Computed values

bilayer of ZrSSe (Se-Zr-S from the bottom) on GaSe in AbbA AbC stacking, sites labeled bottom to top, uppercase for anions and lowercase for cations, strained to the same lattice parameter; rev-vdW-DF2 (remark: not checked against measurements; sensitive to the choice of valence shells); ΔE relative to the AbbA BcA configuration: 75.34 meV per unit cell; interlayer spacing d (between the facing atomic planes): 3.718 angstrom
a bilayer of PtSSe (Se-Pt-S from the bottom) on GaS midway between AbbA BcA and AbbA CaB stacking, sites lettered from the bottom, anions in capitals, strained to a common lattice; HSE06-D3(BJ) on r2SCAN+rVV10 geometries (remark: not checked against measurements; sensitive to the layer spacing, which this method didn't relax); ΔE relative to the AbbA BcA configuration: 20.40 meV per unit cell
bilayer of SnSSe (S-Sn-Se from the bottom) on GaSe midway between AbbA BcA and AbbA CaB stacking, sites labeled bottom to top, uppercase for anions and lowercase for cations, strained to the same lattice parameter; DFT (LDA) (remark: not checked against measurements); ΔE relative to the AbbA BcA configuration: 24.26 meV per unit cell; interlayer spacing d (between the facing atomic planes): 3.062 angstrom; electrostatic potential difference (vacuum above minus vacuum below): 173.1 mV